Computed values

With M06-SX, we obtain for TlAgTe [Cmcm] (remark: doubtful: it includes the strain energy of another functional's geometry) a relative energy vs. the Pnma polymorph of -7.80 meV per atom.